PBE0-D3(BJ)//ωB97X-D3(BJ) run on electron-impact ion-pair formation from gas-phase TiCl3(OAc) yielding TiCl3⁻ and rearranged OAc⁺ (remark: not checked against measurements) finished: reaction threshold energy from thermochemistry at 0 K = 9.69 eV
PBE0-D3(BJ) run on the gas-phase reaction ZnCl(OAc) → ZnCl + OAc (remark: not checked against measurements) finished: bond strength as the dissociation enthalpy at T = 298 K = 401.7 kJ/mol, reaction entropy at a temperature of 298 K and a pressure of 1 bar = 166 J/(mol K)
HSE run on alpha-alumina, antimony substituting for aluminum, charge -3, spin 1/2, about C1 symmetry, nucleus: O with 4 Al at 1.82 to 2.00 Å, 3.0 Å from the atom with the most spin (remark: this charge is never the stable one) finished: oxygen-17 hyperfine interaction tensor eigenvalue closest to zero = -90.7 MHz, intermediate-magnitude principal value of the ¹⁷O hyperfine tensor = -90.7 MHz, largest-magnitude principal value of the ¹⁷O hyperfine tensor = -113 MHz, core-polarization contribution to the ¹⁷O isotropic hyperfine coupling constant = 4.22 MHz
HSE run on α-gallium oxide (R-3c), zirconium substituting for gallium, in the q = +1 charge state finished: smallest eigenvalue of the on-site force-constant matrix of Zr = 22.9 eV/Å², middle eigenvalue of the on-site force-constant matrix of Zr = 28.4 eV/Å², largest eigenvalue of the on-site force-constant matrix of Zr = 28.4 eV/Å²
B2GP-PLYP-D3(BJ)//ωB97X-D3(BJ) run on dissociation of PFCl2 into PCl2 and F in the gas phase (remark: not checked against measurements) finished: 0 K bond dissociation energy = 4.91 eV
RPA@PBEsol//r2SCAN+rVV10 run on MoOCl4 on the hydroxylated (-111) facet of monoclinic-phase ZrO2 bearing 4.5 bridging OH nm⁻², 0.75 intact molecules per nm² (remark: not checked against measurements; a bond of the surface opens) finished: E_ad (negative values indicate attraction to the surface) = -2.28 eV
transition-state theory on optB88-vdW//r2SCAN+rVV10 run on clean Ru(0001) surface, reaction Ru(cymene)(chd) → Ru(cymene)* + chd* (Ru(cymene)(chd) = (1,3-cyclohexadiene)(p-cymene)ruthenium), 10 Pa gas pressure, 1.01 nm² cell (remark: r2SCAN+rVV10 missed its lab check on sticking probabilities; a higher saddle may lie on the way; crowded by its periodic images; the adsorbed molecule has a nearly broken bond) finished: activation energy of the reaction from the adsorbed state, from the local Arrhenius slope at 250 °C = 0.59 eV, log10 of the rate constant from the adsorbed state in s⁻¹ at 250 °C = 7.0
r2SCAN+rVV10 run on bond-switching model of amorphous SiO2 at normal density, one CH4 molecule, at the top of the barrier for crossing a ring of 10 Si and 10 O at one periodic cell's bottleneck, centred 2.54 Å from the nearest atom of the undisturbed structure, closest gas–glass contact H–O 2.16 Å (remark: the glass is a bond-switching model) finished: harmonic wavenumber ν̃ of the highest-frequency guest mode in a rigid glass matrix = 3250 cm^-1, harmonic vibrational frequency of the guest's 2nd highest mode with the glass atoms frozen = 3200 cm^-1, harmonic wavenumber ν̃ of the 3rd highest guest mode in a rigid glass matrix = 3170 cm^-1, 4th highest harmonic eigenfrequency of the guest with the glass immobilised = 3060 cm^-1, 5th highest harmonic eigenfrequency of the guest with the glass immobilised = 1580 cm^-1, 6th highest harmonic eigenfrequency of the guest with the glass immobilised = 1550 cm^-1
DD-PBE0 run on N_O defect in amorphous InGaZnO4 with a low mass density of 4.75 g cm⁻³, at an O site with original bond lengths of 1.86 and 1.89 Å (Ga–O) and 2.23 Å (In–O) (remark: a learned potential made the glass; not checked against measurements, and a related check on crystals missed; a single hole may be bound too weakly; one site in one model) finished: (0/−1) thermodynamic transition level below the conduction band edge = 1.85 eV, acceptor ionization energy (0/−1) = 2.41 eV
r2SCAN ΔSCF on r2SCAN+rVV10 geometries run on amorphous HfO2 with a surface OH density of 6.7 nm⁻², Hf atom (in C8H25HfN4; bonded to 4 N, and to 2 O of the surface) of reacted Hf(NMe2)4 (turned into C8H25HfN4 (with H from the slab, on Hf and O)), 0.84 nm⁻² coverage (remark: its lab check passed, but had no case like this; one small patch, and a learned potential made the glass; its calibration, in a metal, may not carry over; other products may be lower; less sure for a transition metal in a compound) finished: E_B(Hf 4f7/2) (adsorbate-free surface E_vac = 0, calibrated to one experimental line) = 20.57 eV
r2SCAN+rVV10 run on Al(111) with 0.9 Br per nm² on its terrace, etch step *Al + *Br → AlBr(g) (the Al is an adatom, and takes Br from the terrace), 1.10 nm² cell (remark: the saddle may be that of another motion) finished: r(Al-Br) at the TS, bond formed = 4.20 Å, Al–Br distance at the saddle point, shorter of two bonds broken by the reaction = 2.38 Å, r‡(Al-Br), longer of two cleaved bonds = 4.02 Å, minimum possible magnitude of the TS imaginary frequency = 45 cm^-1
r2SCAN with semicore states run on amorphous 2:1:2 indium-gallium-zinc oxide, Zn atom (bonded to 4 O at 1.93 to 2.09 Å), defect-free quenched configuration #4 (remark: such values missed their lab check; a learned potential made the glass) finished: C_Q (e²qQ/h) of ⁶⁷Zn = -28.2 MHz
rev-vdW-DF2 run on isolated Ni adatom on graphene (remark: the same calculation in r2SCAN+rVV10 missed its lab check on barriers) finished: surface migration energy by the hopping mechanism, easiest direction = 0.192 eV
ωB97M-V//ωB97X-D3(BJ) run on the gas-phase dissociative electron attachment e⁻ + BCl2I → BCl2 + I⁻ (remark: not checked against measurements) finished: reaction threshold energy from thermochemistry at 0 K = 0.49 eV
RPBE//rev-vdW-DF2 run on CH4* → CH3* + H* on Rh(111) at a CH3 precoverage of 6.0 nm⁻², slab cell with a surface area of 1.01 nm² (remark: the search may have missed a lower arrangement of the layer; the reactant is unbound in this method, so this means little) finished: activation barrier relative to the adsorbed reactant = 0.89 eV
HISS run on O vacancy with added N near the amorphous HfO2/amorphous InGa3Zn2O8 interface, 2.0 Å into the a-HfO2 from interface 1 (remark: one site in one model; a metastable level in HSE06; the same calculation in HSE06 missed its lab check) finished: thermodynamic charge-state transition energy (0/-1) measured from the valence band top of amorphous InGa3Zn2O8 = 2.72 eV
r2SCAN+rVV10 run on Nd-substituted polar orthorhombic HfO2 with Nd on 6.25% of cation sites and 1.56% of the O sites vacant to compensate it, (111) film, +2% biaxial strain, one Hf30Nd2O63 SQS finished: volume/cation = 34.44 Å³, d_polar, anion average, referenced to fluorite sites = 0.254 Å, mean in-plane stress (tensile positive) = 6.4 GPa
optB88-vdW//rev-vdW-DF2 run on CHC on the (321) surface of molybdenum (remark: the same calculation in rev-vdW-DF2 missed its lab check) finished: formation energy relative to CH4(g) and H2(g) = 1.23 eV
RPBE run on PtAl (P2_13), Al_Pt-V_Pt pair (remark: the same calculation in r2SCAN missed its lab check on diffusion in compounds) finished: activation barrier for hopping = 2.20 eV, diffusion activation energy Q, E_f + E_m, stoichiometric composition at 300 °C = 5.68 eV
r²SCAN run on HfZrO4 (Pc), N on O's site, polar orthorhombic phase, Hf and Zr in alternate (001) planes, charge +3, at a 3-fold site of O, C1 symmetry, local vibrational mode: the 2nd highest of 2, mainly a stretch of O-N (remark: the structure may be metastable in r2SCAN; may lie within the host's longitudinal optical band) finished: fractional contribution of the defect's nitrogen atom to the kinetic energy of the mode = 0.63, mode kinetic energy fraction on O at 1.46 Å from the defect's N = 0.27
RPBE ΔSCF on r2SCAN+rVV10 geometries run on gaseous acetic acid (AcOH), C atom (bonded to 2 O and C), single molecule in vacuum finished: vacuum-referenced C 1s core-level binding energy calibrated against one experimental peak = 294.97 eV, C 1s BE shift from C with 4 bonded H neighbors in CH4 vapor = 4.13 eV
harmonic transition-state theory on optB88-vdW//rev-vdW-DF2 run on *Al(CH3CH(CH2)CH3)2 + *TiI4 → *Al(CH3CH(CH2)CH3)2I + *TiI3 step over the Al-terminated γ-TiAl (110) facet (remark: the same calculation in rev-vdW-DF2 missed its lab check on barriers; the program warned about an electronic state; close to its periodic image, so may depend on the cell's size; no saddle was found on the path) finished: 300 °C reverse rate constant per site at unit coverages, log10(k/s⁻¹) = 2.6
RPBE//rev-vdW-DF2 run on PF3 adsorbed on Ru/Si-terminated CsCl-type RuSi(110) (remark: the same calculation in rev-vdW-DF2 missed its lab check on binding energies) finished: harmonic free energy of adsorption at 10 Pa and 200 °C = 0.31 eV, harmonic free energy of adsorption at 10 Pa and 300 °C = 0.56 eV, harmonic free energy of adsorption at 10 Pa and 400 °C = 0.80 eV
rev-vdW-DF2 run on the reaction CH3CH* + O* → CH3C* + OH* on Ni(111) finished: carbon-hydrogen distance in the activated complex (bond being broken) = 1.41 Å, transition-state H–O distance for the bond being formed = 1.38 Å, transition-state imaginary-mode wavenumber with immobile slab atoms, sign dropped = 1453 cm^-1, q_Bader(ads) at the TS = -0.98 e, ZPVE correction to the forward barrier height = -0.13 eV